- monoclinic hafnium(IV) oxide, In_Hf–Sn_Hf pair, charge -1, atom: In with 7 O at 2.10 to 2.39 Å, part of the defect: r2SCAN Bader charge of In (ground state) 2.01 e